Within DFT (r2SCAN), an isolated Co solute atom in alpha-tantalum hemicarbide (P-3m1) (remark: it replaces Ta) is found to have an E_sol at the solubility limit of 2.21 eV, a ΔV on adding the solute of -4.4 Å³ per solute atom and a solute magnetic moment of 1.6 μ_B.

Within DFT (r2SCAN), an isolated Al solute atom in D023 MnPd3 (I4/mmm) (remark: it replaces Mn) is found to have an E_sol at the solubility limit of 0.15 eV and a ΔV on adding the solute of -1.4 Å³ per solute atom.

Within DFT (r2SCAN), an isolated Mo solute atom in C40 tantalum disilicide (P6222) (remark: it replaces Ta) is found to have an E_sol at the solubility limit of 0.26 eV, a ΔV on adding the solute of -3.1 Å³ per solute atom and a strongest impurity–vacancy binding energy (vacancy on a neighbouring site) of 0.18 eV.

An isolated Ca solute atom in hexagonal Mn3Ge was studied in DFT (r2SCAN) (remark: it replaces Mn), where its E_sol at the solubility limit equals 2.89 eV and its ΔV on adding the solute equals 27.4 Å³ per solute atom.

Within DFT (r2SCAN), an isolated Al solute atom in tetragonal diplatinum silicide (remark: it replaces Si) is found to have an E_sol at the solubility limit of 0.00 eV and a ΔV on adding the solute of 1.6 Å³ per solute atom.

Within DFT (r2SCAN), a dilute Te solute in L12 FeNi3 (Pm-3m) (remark: it replaces Fe) is found to have an E_sol at the solubility limit of 1.25 eV and a ΔV on adding the solute of 8.6 Å³ per solute atom.

An isolated Zn solute atom in WCoP (Pnma) was studied in DFT (r2SCAN) (remark: it replaces W), where its E_sol at the solubility limit equals 0.75 eV and its ΔV on adding the solute equals -0.2 Å³ per solute atom.

An isolated Si solute atom in ScV2Al20 (Fd-3m) was studied in DFT (r2SCAN) (remark: it replaces Al), where its E_sol at the solubility limit equals 0.50 eV and its ΔV on adding the solute equals -3.8 Å³ per solute atom.